Calculated properties

Ge_Ti defect at a depth of 1.0 Å in Si-terminated C49-TiSi2(021) (a shortest, c intermediate, b longest axis, Ge relaxes off-site) was studied in rev-vdW-DF2 (remark: the real surface would probably be partly covered by its own adatoms; metastable, as the impurity lies lower away from the site), where its height of Ge above the clean surface's top atoms equals 0.79 Å, its displacement of Ge from the lattice site equals 1.84 Å, its distance from Ge to the nearest Si equals 2.54 Å, its Bader charge of Ge equals 0.15 e and its largest displacement of a host atom equals 0.25 Å.